With RPBE, we obtain for Mo2C in Pbcn (ζ-Fe2N type, a < c < b, tensile σ along [100] only, all other stress components zero) (remark: not checked against measurements) an engineering tensile strain at the peak stress of 14 %.